crystal	symmetry	system	method	remark	result
Hf1 O4 Zr1	Pc, monoclinic	Ag atom occupying a Hf lattice site, polar orthorhombic phase, Hf and Zr in alternate (001) planes, charge +1, spin 1, about C1 symmetry, nucleus: O with 2 Zr at 2.18 to 2.27 Å, 1 Hf at 2.24 Å, 1 O at 2.35 Å and 1 Ag at 2.52 Å, with the most spin	r2SCAN on HSE06 geometries	a lower, rearranged state exists; in a test radical the isotropic part was over 25% off the all-electron value	isotropic part of the ¹⁷O hyperfine tensor -43.1 MHz; anisotropic part b of the ¹⁷O hyperfine interaction (A∥ = a_iso + 2b) -51.4 MHz
amorphous In-Ga-Zn oxide (In:Ga:Zn = 3:2:1)	-	O atom (bonded to 2 In and 1 Zn; 3.96 Å from the defect) at an O vacancy holding one H (charge +1; as H on metal; the missing O was bonded to 1 In, 1 Ga and 2 Zn; nearest metals In at 2.0 Å, Zn at 2.1 Å, Zn at 2.3 Å, Ga at 2.5 Å and In at 3.6 Å)	DFT-r2SCAN	such values missed their lab check; a learned potential made the glass; includes a lasting rearrangement of the glass	oxygen-17 quadrupolar coupling C_Q 4.00 MHz; asymmetry parameter of the nuclear quadrupole interaction 0.62
rutile TiO2	P42/mnm	Pt on Ti's site, net spin 1 μB at charge +1 and 0 μB at charge 0	HISS + one-dimensional multiphonon theory with HSE06 coupling	the carrier changes its orbital on the way; depends on the cell's size; the host also self-traps holes; from an extrapolated curve; near or past the s-wave limit, so it only shows fast capture; such values missed their lab check badly, and real capture can be far faster	direct multiphonon hole capture cross-section at 300 K, charge state 0 2e-14 cm²
hydroxylated monoclinic ZrO2(001), with 7.5 bridging OH per nm²	-	band of the O-H stretch of hydrogen-bonded OH bonded to two Zr (the lower in wavenumber of 2 such; one mode per cell) at the reacting site after the step O-H* + SiMe3(NMe2) → O-SiMe3* + HNMe2, 1.1 nm² cell	r2SCAN+rVV10	not checked against measurements; the product may have lower forms	out-of-plane IR intensity per cell 4.3 km/mol
single sheet of AlSe in the GaSe structure type on a polar single sheet of Ga₂Se₃ in the α-In₂Se₃ structure type	-	1×1 on 1×1 cells, the polar layer strained to fit, as the polar layer's dipole switches from away from GaSe-type AlSe to toward it	r2SCAN+rVV10	not checked against measurements	energy difference per unit area (final minus initial) 0.58 meV Å⁻²; change in electrostatic potential difference (top vacuum minus bottom vacuum) 2.538 V; change in the conduction band offset (GaSe-type AlSe's edge minus the polar layer's) -1.347 eV; change in the mean electrostatic potential at GaSe-type AlSe's atoms relative to the polar layer's 1.239 V
wurtzite GaN with Nd on 33.3% of the cation sites	-	stress-free, one quasi-random Ga32Nd16N48 cell, single domain	DFT (LDA)	not checked against measurements	piezoelectric coefficient e33 1.39 C/m²; piezoelectric coefficient e31 -0.86 C/m²; piezoelectric coefficient e15 -0.50 C/m²; piezoelectric modulus e31,f of a laterally clamped film -1.57 C/m²
cubic Al1 Nb3	Pm3̄n, cubic	isolated [100] nanowire with a diameter of 1.02 nm, made, 24 atoms per unit cell, composition Al₆Nb₁₈	PBEsol on rescaled r2SCAN geometries	not checked against measurements	energy per atom relative to the bulk crystal at 0 K 1.088 eV per atom; surface excess energy based on nominal area at 0 K 2.56 J/m2
cubic B1 N1	F4̄3m, cubic	interstitial H atom neighboring a N-site vacancy, charge +2, C3v symmetry, atom: the defect's H, with 1 B as neighbours	DFT-r2SCAN	the H fills the vacancy	on-site IFC along the stiffest principal axis (rest of the lattice fixed) 5.15 eV/Å²; on-site force constant along the intermediate principal axis (all other atoms fixed) 3.86 eV/Å²; minimum principal value of the onsite force-constant tensor Φii (all other atoms clamped) 3.78 eV/Å²; H − D isotopic difference in harmonic zero-point vibrational energy (ZPVE) 56 meV
hexagonal C2 Si1 Ti3	P6₃/mmc, hexagonal	Pt hopping between interstitial positions	DFT-r2SCAN	not checked against measurements	in-plane migration barrier, (001) plane 0.23 eV; dissolution energy of Pt at the rate-limiting saddle point (reference: bulk platinum) 0.07 eV
fluorinated wurtzite ZnO(0001), with 5.6 bridging F per nm²	-	surface Zn atom (bonded to 3 O, and to O of the adsorbate; 1.2 Å below the adsorbate-free surface's top heavy atom; one of 2 alike) beside reacted acetic acid (split into C2H3O2 (on Zn) and H (on F)), surface coverage 0.92 nm⁻²	HSE06 ΔSCF on r2SCAN+rVV10 geometries	its lab check passed, but had no case like this; the slab has an unscreened polarization field; the slab's own field lowers the top's lines by roughly 0.2 eV against the substrate's; its calibration, in a metal, may not carry over; other products may be lower	Zn 2p3/2 core-level binding energy (CLBE, from the surface's pre-adsorption vacuum level, aligned to one measured peak) 1026.89 eV
gas-phase ligand-exchange reaction ZrF₄ + TiCl₄ → ZrClF₃ + TiCl₃F	-	-	collision-limit rate theory on ωB97M-V//ωB97X-D3(BJ)	not checked against measurements; no saddle was found, and the real rate may be far lower	log10 of an upper bound on the high-pressure-limit rate coefficient in cm³ molecule⁻¹ s⁻¹ at 100 °C -9.6; log10 of an upper bound on the high-pressure-limit rate coefficient in cm³ molecule⁻¹ s⁻¹ at 200 °C -9.6; log10 of an upper bound on the high-pressure-limit rate coefficient in cm³ molecule⁻¹ s⁻¹ at 300 °C -9.5; log10 of an upper bound on the high-pressure-limit rate coefficient in cm³ molecule⁻¹ s⁻¹ at 400 °C -9.5
aqueous-phase [Ca(C₆H₄O₂)(OH)(H₂O)₅]−	-	distorted dodecahedral, singlet, ligand bound by 2 phenolic O; ligand, in any protonation state: catecholate	B3LYP-D4/C-PCM with no outer waters	-	O–H distance for the bond involving the most positive hydrogen atom 0.969 Å; E_ZPE 571.2 kJ/mol; CN_Ca 8
clean C54-TiSi₂(001)	-	Ti atom (bonded to 4 Br, and to 2 Si and 2 Ti of the surface) of intact adsorbed TiBr4, surface coverage 0.64 nm⁻²	RPBE ΔSCF on r2SCAN+rVV10 geometries	not checked against measurements; the thin slab distorts; the surface is metastable, as it has a lower form; partly dissociated, with a bond stretched by over 18%; less sure for a transition metal in a compound	shift in Ti 2p3/2 core ionisation energy (binding energy plus adsorbate-free surface work function) relative to titanium attached to 4 Br in TiBr₄ gas -5.76 eV
α-Al2O3	R-3c	Mg on Al's site next to Y on Al's site, charge 0, spin 1/2, about C1 symmetry, nucleus: Mg with 6 O at 1.90 to 2.30 Å, part of the defect, 2.3 Å from the atom with the most spin	PBEsol on HSE06 geometries	-	magnesium-25 quadrupole coupling constant eQV_zz/h 8.00 MHz; atomic spin population (Voronoi partitioning) 0.000 electrons
single Ge atom adsorbed on a suspended 2H-MoTe₂ monolayer	-	-	r2SCAN+rVV10	not checked against measurements	binding energy of the free neutral atom to the sheet (positive if bound) 1.33 eV
the reaction SiH2I2* → SiH2I* + I* on Co/Si-terminated CoSi(100) precovered with 8.5 Cl per nm²	-	1.17 nm² cell	rev-vdW-DF2	this method missed its lab check on clean surfaces' barriers; the saddle has no imaginary mode on a rigid slab; the surface itself rearranges; the layer rearranges into a higher form than its reference, and a lower one may exist; the barrier may be too low, as DFT didn't follow the whole path; it binds differently on the clean surface	change in transition-state energy from the clean surface, with both energies relative to the gas 4.28 eV